According to DFT-PBEsol, orthorhombic P3Pd3Sr2 [Immm] (r2SCAN-relaxed structure, a < b < c) has a ρλ along the a axis at constant λ of 20.7 ×10⁻¹⁶ Ω m², a b-axis ρ₀λ figure of merit in the constant-mean-free-path approximation of 22.5 ×10⁻¹⁶ Ω m², a ρ₀λ product along c (constant mean free path approximation) of 56.4 ×10⁻¹⁶ Ω m² and a constant-mean-free-path ρλ (harmonic mean over the three principal axes) of 27.2 ×10⁻¹⁶ Ω m².

At the DFT-r2SCAN level, oxygen vacancy (V_O) close to the interface between amorphous SiO2 and amorphous InGaZnO4 (0.3 Å into the amorphous SiO2 from interface 1, total charge 0, reaction: the O vacancy + H2 → 2 H on its cations) (remark: one path at one site in one model; may include a change elsewhere in the stack; only H's modes are counted; not checked against measurements) shows a zero-point energy of the transition state minus that of the reactant state, with hydrogen of -0.058 eV, a ZPE(TS) − ZPE(initial state), D isotope of -0.041 eV, a ZPVE correction to the reverse reaction barrier with H of -0.073 eV, a ZPVE correction to the reverse reaction barrier with D of -0.052 eV, a zero-point energy correction to the reaction energy, with hydrogen of 0.015 eV and a ZPE correction to the reaction energy (D) of 0.011 eV.

According to transition-state theory on rev-vdW-DF2 with r2SCAN+rVV10's prefactor, a single Ir adatom on clean AlN(10-10) (remark: the same calculation in r2SCAN+rVV10 missed its lab check on barriers; assumes that the spin changes freely along the path) has an adatom hop rate per path along the second-easiest diffusion direction at 25 °C of 1.3e-14 s⁻¹, an adatom hop rate per path along the second-easiest diffusion direction at 100 °C of 2.8e-09 s⁻¹, an adatom hop rate per path along the second-easiest diffusion direction at 250 °C of 0.0033 s⁻¹ and an adatom hop rate per path along the second-easiest diffusion direction at 400 °C of 7.5 s⁻¹.

According to DFT-r2SCAN, an ordered alloy with C on 1 of 32 Si sites in Si [Fd-3m] (neutral Si31C cell of symmetry I-43m, in tension along [111], other stresses relaxed) (remark: past the peak, where the crystal may have given way) has an E_strain at tensile strain ε = 13.1% of 172.6 meV atom⁻¹.

According to ωB97M-V//r2SCAN+rVV10, the reaction N-H* + Hf(NMe2)4 → N-Hf(NMe2)3* + HNMe2 (Hf(NMe2)4 = tetrakis(dimethylamido)hafnium) at a full inhibitor layer of methanesulfonic acid (bound by MeSO3H + NH2* → CH3SO3* + NH3; 3.4 per nm²) on amorphous Si3N4 surface with 4.3 NH2 nm⁻² and 4.3 NH nm⁻² (slab cell with a surface area of 1.16 nm²) (remark: not checked against measurements; its edge-sharing tetrahedra may be unusually reactive; one patch of a glass that a learned potential made; the slab has a lower form) has a transition-state energy relative to the separated reactants of 0.94 eV, an energy barrier with respect to the adsorbed state of 1.90 eV, an inhibitor-induced shift in transition-state energy (inhibited minus uninhibited surface, each at its best site) of 1.93 eV, a final-state energy with products adsorbed, relative to reactants at infinite separation of 0.89 eV and a ΔE_rxn (separated reactants → separated products) of -0.48 eV.

At the ωB97X-D3(BJ) level, gaseous WCl5(NEtMe)⁺ (doublet, cation of: pentachloro(ethylmethylamido)tungsten) (remark: the ion is at best metastable) shows a maximum Cl–W–N valence angle of 179 °.

At the DFT-r2SCAN level, an extra H atom in amorphous TaN (in one cell, at the most stable site, with nearby atoms Ta 1.86, Ta 1.92, N 2.23 Å away) (remark: a learned potential made the glass) shows a QTAIM charge on H of -0.44 e, a partial atomic volume Ω_H (rough estimate) of 3.0 Å^3 and a max. displacement u_max of the host atoms (reached by N) of 0.40 Å.

At the RPBE level, Al solute at the Σ9(221)[1-10] STGB in fcc Cu (area per solute atom of 0.77 nm²) (remark: only its sign in r2SCAN was checked against measurements) shows a solute-induced change in the work of separation per solute atom in the Rice-Wang model, lowest-energy site on either fracture surface (negative = embrittling) of -0.02 eV.